First-principles data

| Formula | Space group | Case | Theory | Result |
|---|---|---|---|---|
| FrRbKH₃ | C2/m | - | r2SCAN+rVV10 | ΔE_f -0.26 eV/atom |
| Ti₂ZrMo₂ | R3̄m | - | HSE | theoretical energy band gap 0.00 eV |
| YInCO | R3̄m | - | GGA-PBEsol | bulk elastic modulus 137 GPa |
| BaSr2Pb3Se6 | C2/m | - | EV93 | electron effective mass m* 0.28 m_e |
| GaAlNSb | Pmc21 | - | r²SCAN | calculated density 5.261 g/cm³; ⟨d_NN⟩ 2.131 angstrom; unit-cell edge length a 3.685 angstrom; b 6.575 angstrom; c-axis lattice parameter 6.057 angstrom; average of the 4 shortest interatomic distances from the N site 1.998 angstrom |
| CoNiP | P6̄2m | constrained to the RhNiP lattice | OFR2 | magnetic moment per atom 0.02 μ_B/atom |
| Ru2Ge | Fm-3m | - | r²SCAN | ΔE_f 0.24 eV/atom |
| LaAsO3 | R3m | - | GGA-PBEsol | ΔE_f -2.42 eV/atom |